Relaxed structures from a DFT study of Si on Hf's site next to Si on Hf's site in HfSiO4 (I41/amd)

They can include metastable forms, forms that only their symmetry keeps from distorting, and reference structures, such as a clean host or a free molecule. Many lattices were held, and may come from another functional. Learned potentials proposed many of the starting structures, and made any amorphous part.

A supercell with the defect (28 Hf, 120 O and 32 Si atoms, charge +2, net moment 2 μB), relaxed in HSE06:
180
Lattice="9.8718 3.2906 8.9562 3.2906 -9.8718 -8.9562 -3.2906 9.8718 -8.9562" pbc="T T T"
O -0.03 0.425 -16.777
Si -0.067 1.628 -15.663
O 1.222 -1.717 -15.318
O 1.281 1.508 -14.739
O 2.968 -0.402 -13.671
Si 1.679 0.635 -13.458
O 0.368 -0.378 -13.207
O -0.063 3.604 -13.194
Si 3.257 -1.687 -12.64
O 2.078 -4.917 -12.268
O 2.02 1.513 -12.162
O 4.662 1.602 -12.079
O 4.511 -1.6 -11.63
O 2.077 -1.712 -11.535
Si 3.289 -4.935 -11.182
Si 3.349 1.613 -11.205
Hf 0.189 5.192 -11.073
O -0.197 2.901 -10.779
O 6.675 2.861 -10.756
O 6.691 0.404 -10.744
O -0.06 0.299 -10.639
O 3.289 -6.154 -10.108
O 3.313 -3.727 -10.097
O 3.273 0.417 -10.08
O 3.242 2.853 -10.141
Hf 3.302 -8.232 -9.7
Hf 3.279 -1.648 -9.662
Si -0.041 1.572 -9.713
Si 6.61 1.637 -9.689
Hf 3.351 4.912 -9.712
O 5.363 -1.644 -9.295
O 5.38 4.915 -9.332
O -1.208 5.013 -9.341
O 1.219 4.982 -9.27
O 1.21 -1.714 -9.24
O 1.186 1.724 -8.664
O -1.216 8.22 -8.653
O 5.362 -4.933 -8.595
O 5.369 1.639 -8.643
O 7.808 1.627 -8.585
Hf 3.298 -4.953 -8.209
Si 6.551 -1.644 -8.188
Hf 3.281 1.645 -8.243
Si 6.581 4.931 -8.242
Si -0.03 4.953 -8.201
O 3.33 -7.016 -7.779
O 3.3 -2.868 -7.779
O 3.277 -0.432 -7.784
O 3.283 3.73 -7.826
O 3.295 6.153 -7.808
O 6.519 3.707 -7.174
O 6.501 6.15 -7.179
O 6.565 -2.842 -7.096
O 6.567 -0.421 -7.123
O -0.045 3.737 -7.139
O -0.018 6.16 -7.129
Hf 0.008 8.227 -6.761
Si 3.289 -1.648 -6.712
Hf 6.578 1.641 -6.72
Hf -0.001 1.654 -6.729
Si 3.263 4.936 -6.735
Hf 6.577 -4.895 -6.625
O 2.044 -4.938 -6.283
O 4.479 -4.922 -6.281
O 2.074 1.666 -6.336
O 4.507 1.667 -6.321
O 8.667 1.705 -6.261
O 4.5 8.237 -6.302
O 2.057 8.251 -6.274
O 8.516 4.957 -5.77
O 2.05 4.95 -5.652
O 2.084 -1.657 -5.621
O 4.497 -1.635 -5.621
O 8.655 -1.629 -5.609
O 4.466 4.928 -5.648
Si 3.286 1.675 -5.253
Hf 6.538 4.892 -5.341
Si 3.265 -4.921 -5.233
Hf 6.582 -1.619 -5.207
Si 9.917 1.616 -5.247
Hf -0.01 4.94 -5.213
Si 3.289 8.239 -5.218
O 6.579 -6.063 -4.91
O 6.525 6.961 -4.851
O 6.586 -3.648 -4.761
O 0.022 0.435 -4.819
O 6.587 0.456 -4.817
O 0.002 2.866 -4.821
O 6.594 2.886 -4.808
O 0.028 7.046 -4.819
O 3.287 0.462 -4.166
O 3.278 2.88 -4.159
O 3.295 -3.768 -4.086
O 9.888 -3.72 -4.132
O 9.851 0.48 -4.109
O 3.317 7.033 -4.125
O 3.302 9.459 -4.145
Si 6.618 -4.949 -3.772
Hf 3.303 -1.57 -3.765
Si 6.544 8.159 -3.775
Hf 9.866 -1.637 -3.706
Si 0.009 1.65 -3.738
Si 6.597 1.664 -3.736
Hf 3.26 4.948 -3.74
O 1.249 -1.648 -3.309
O 5.359 -1.621 -3.31
O 7.796 -1.613 -3.307
O 1.205 4.95 -3.32
O 5.334 4.913 -3.332
O 7.744 5.069 -3.26
Si 8.757 6.303 -3.174
O 7.944 7.769 -2.85
O 7.806 -4.954 -2.658
O 5.391 -4.948 -2.655
O 1.219 1.655 -2.654
O 5.381 1.659 -2.661
O 7.819 1.684 -2.662
O 5.461 8.213 -2.593
Hf 3.29 1.695 -2.258
Hf 9.89 -4.945 -2.25
Si 6.581 -1.645 -2.236
Hf 9.873 1.637 -2.154
Si 6.44 4.932 -2.182
Hf 3.28 8.235 -2.231
O 9.871 -2.868 -1.826
O 3.314 -2.754 -1.833
O 3.308 -0.366 -1.835
O 9.873 -0.447 -1.819
O 3.276 3.748 -1.828
O 3.297 6.166 -1.807
O 6.58 -2.872 -1.17
O 6.567 3.712 -1.156
O 6.643 10.246 -1.192
O 6.575 -0.436 -1.149
O 6.535 6.157 -1.127
Hf 6.583 1.628 -0.768
Si 9.874 -1.66 -0.743
Si 3.303 -1.544 -0.734
Si 3.275 4.946 -0.724
Hf 6.512 8.233 -0.63
O 4.521 1.656 -0.362
O 11.099 -4.92 -0.337
O 2.087 1.641 -0.347
O 8.637 1.56 -0.29
O 4.49 8.208 -0.3
O 4.524 -1.674 0.318
O 11.08 -1.655 0.347
O 8.654 -1.639 0.332
O 4.503 4.914 0.348
O 8.629 4.961 0.338
Hf 6.588 -1.66 0.743
Si 3.31 1.535 0.716
Hf 6.584 11.543 0.739
Si 9.861 1.62 0.781
Hf 6.577 4.937 0.792
O 6.569 0.416 1.172
O 6.608 2.866 1.162
O 6.601 7.035 1.186
O 6.539 9.444 1.173
O 3.408 2.933 1.633
O 3.333 0.31 1.696
O 9.869 2.863 1.823
O 9.861 0.424 1.883
Hf 9.857 -1.655 2.209
Si 6.67 1.643 2.206
Si 6.574 8.246 2.277
O 5.39 4.982 2.646
O 7.804 4.934 2.661
O 7.817 1.641 3.328
O 5.35 1.665 3.271
O 7.79 8.27 3.345
Si 6.589 4.944 3.741
Hf 9.883 1.653 3.759
O 9.934 -0.456 4.202
O 6.566 3.702 4.789
Hf 6.573 1.649 5.294
O 8.692 1.629 5.631
O 8.667 4.926 6.298
Si 9.895 1.624 6.716
O 9.879 2.829 7.803
